RPA@r2SCAN run on ZnGaN2 (P-4m2, tetragonal) (remark: doubtful: the cell and its end members may not have kept one structure) finished: energy of mixing from ZnN and GaN in the F-43m structure = 19.81 meV/atom
hybrid DFT (HSE06) run on YPd2Sn (Fm-3m, cubic), under an applied pressure of 7.5 GPa finished: lowest optical phonon at the zone centre (negative if imaginary) = 75.91 cm⁻¹
PET-OMat-S (machine-learned potential) run on TiRh4Al3 (P4/mmm) finished: elastic constant C44 = 98.90 GPa, Poisson's ratio (Hill average) = 0.330, longitudinal speed of sound in a polycrystal = 5.952 km/s, transverse speed of sound in a polycrystal = 3.000 km/s, elastic Debye temperature = 416.3 K
r2SCAN+D3(BJ) run on potassium silicide (P3m1, trigonal) finished: density = 1.672 g/cm³, mean distance to the nearest neighbour = 2.848 Å, lattice constant a = 3.951 Å, lattice constant c = 9.871 Å, mean distance from the K site to its first shell of neighbours = 3.372 Å
DFT (PBEsol) run on BaAgGe3 (I4mm, tetragonal) finished: volume = 22.2 Å³ per atom
rev-vdW-DF2 run on niobium monoxide (R-3m, rhombohedral) finished: calculated band gap = 0.00 eV [experiment: NbO (NaCl type, Pm-3m): band gap 0 eV (a metal, no gap)]
DFT (PBEsol) run on SrClI (P4/nmm) finished: lowest optical phonon at the zone centre (negative if imaginary) = 57.97 cm⁻¹, mean electronic relative permittivity = 4.116, long-wavelength refractive index (mean over directions) = 2.029, birefringence (extraordinary less ordinary index) = -0.011
DFT (r2SCAN) run on RbCdInBr6 (P312, trigonal) finished: static dielectric constant = 6.8